DFT results

Ge diffusion along the Σ9 (221)[1-10] symmetric tilt grain boundary in fcc Cu by DFT-r2SCAN (remark: this method missed its lab check) → migration barrier of the pair of substitutional Ge and a vacancy on Cu sites (along [1-10]) 0.45 eV, migration barrier of the pair of substitutional Ge and a vacancy on Cu sites (along [11-4]) 0.53 eV, migration barrier of the Ge interstitial or interstitialcy (along [1-10]) 0.44 eV, migration barrier of the Ge interstitial or interstitialcy (along [11-4]) 0.55 eV